DFT results

Calculations on Rh(100) with adsorbed SiHCl3 with detailed balance with unit sticking on r²SCAN+rVV10//rev-vdW-DF2 (remark: the same calculation in rev-vdW-DF2 missed its lab check on binding energies; some starts fell apart, so it may be short-lived) yield a log10 of the rate constant for desorption in s⁻¹ at 200 °C of 7.2, a log10 of the rate constant for desorption in s⁻¹ at 300 °C of 8.7 and a log10 of the rate constant for desorption in s⁻¹ at 400 °C of 9.6.
Calculations on Al(C2H5)2(CH3O) on Al-terminated ZrAl3(110) with the ZrAl₃-type (D0₂₃) structure with detailed balance with unit sticking on rev-vdW-DF2 (remark: this method missed its lab check on binding energies; some starts fell apart, so it may be short-lived) yield a log10 of the rate constant for desorption in s⁻¹ at 200 °C of -2.6, a log10 of the rate constant for desorption in s⁻¹ at 300 °C of 1.1 and a log10 of the rate constant for desorption in s⁻¹ at 400 °C of 3.7.
Calculations on Cu(hfac)2 adsorbed on Al/Cu-terminated θ-CuAl2(101) (hfac: hexafluoroacetylacetonate) with detailed balance with unit sticking on RPBE//rev-vdW-DF2 (remark: the same calculation in rev-vdW-DF2 missed its lab check on binding energies; a bond is so stretched that an adsorbate may be little more than its pieces; some starts fell apart, so it may be short-lived) yield a log10 of the rate constant for desorption in s⁻¹ at 200 °C of 1.4, a log10 of the rate constant for desorption in s⁻¹ at 300 °C of 4.3 and a log10 of the rate constant for desorption in s⁻¹ at 400 °C of 6.3.
Calculations on SiI3N(C(CH3)(NCH3))(CH3) adsorbed on the mixed Co/Si-terminated CoSi2(110) surface with detailed balance with unit sticking on optB88-vdW//rev-vdW-DF2 (remark: the same calculation in rev-vdW-DF2 missed its lab check on binding energies; a lower, chelated state may have been missed; some starts fell apart, so it may be short-lived) yield a log10 of the rate constant for desorption in s⁻¹ at 200 °C of 9.6, a log10 of the rate constant for desorption in s⁻¹ at 300 °C of 11.6 and a log10 of the rate constant for desorption in s⁻¹ at 400 °C of 13.0.
With detailed balance with unit sticking on optB88-vdW//rev-vdW-DF2, we obtain for Al(CH3CH(CH2)CH3)2(Me-amd) adsorbed on Al-terminated Ni2Al3(10-11) (Me-amd: N,N'-dimethylacetamidinate) (remark: the same calculation in rev-vdW-DF2 missed its lab check on binding energies) a log10 of the rate constant for desorption in s⁻¹ at 200 °C of -4.7, a log10 of the rate constant for desorption in s⁻¹ at 300 °C of -0.1 and a log10 of the rate constant for desorption in s⁻¹ at 400 °C of 3.2.
With detailed balance with unit sticking on rev-vdW-DF2, we obtain for Al(acac)(CH3)2(ads) on RuAl(110) terminated by a mixed Al/Ru layer (acac: acetylacetonate) (remark: this method missed its lab check on binding energies) a log10 of the rate constant for desorption in s⁻¹ at 200 °C of -5.0, a log10 of the rate constant for desorption in s⁻¹ at 300 °C of -0.5 and a log10 of the rate constant for desorption in s⁻¹ at 400 °C of 2.6.
With detailed balance with unit sticking on rev-vdW-DF2, we obtain for PtF4 adsorbed on Pt(111) (remark: this method missed its lab check on binding energies) a log10 of the rate constant for desorption in s⁻¹ at 200 °C of -11.7, a log10 of the rate constant for desorption in s⁻¹ at 300 °C of -6.8 and a log10 of the rate constant for desorption in s⁻¹ at 400 °C of -3.4.
Calculations on CH2CHNCH2/NiAl(100) (Al-terminated) with detailed balance with unit sticking on RPBE//rev-vdW-DF2 (remark: the same calculation in rev-vdW-DF2 missed its lab check on binding energies) yield a log10 of the rate constant for desorption in s⁻¹ at 200 °C of -5.9, a log10 of the rate constant for desorption in s⁻¹ at 300 °C of -1.6 and a log10 of the rate constant for desorption in s⁻¹ at 400 °C of 1.4.
With detailed balance with unit sticking on rev-vdW-DF2, we obtain for adsorbed PH3 on silicon-terminated MoSi2(10-11) (hexagonal polymorph) (remark: this method missed its lab check on binding energies) a log10 of the rate constant for desorption in s⁻¹ at 200 °C of 6.7, a log10 of the rate constant for desorption in s⁻¹ at 300 °C of 8.4 and a log10 of the rate constant for desorption in s⁻¹ at 400 °C of 9.5.
Calculations on Al(N(CH3)2)3 adsorbed on Al/Cu-terminated η2-CuAl(001) (axes b < c < a) with detailed balance with unit sticking on r²SCAN+rVV10//rev-vdW-DF2 (remark: the same calculation in rev-vdW-DF2 missed its lab check on binding energies) yield a log10 of the rate constant for desorption in s⁻¹ at 200 °C of -15.2, a log10 of the rate constant for desorption in s⁻¹ at 300 °C of -9.3 and a log10 of the rate constant for desorption in s⁻¹ at 400 °C of -5.1.
Calculations on CH4 adsorbed on the Si/Ti-terminated Ti5Si3(0001) surface with detailed balance with unit sticking on optB88-vdW//rev-vdW-DF2 (remark: the same calculation in rev-vdW-DF2 missed its lab check on binding energies; the program warned about an electronic state) yield a log10 of the rate constant for desorption in s⁻¹ at 200 °C of 11.7, a log10 of the rate constant for desorption in s⁻¹ at 300 °C of 12.0 and a log10 of the rate constant for desorption in s⁻¹ at 400 °C of 12.2.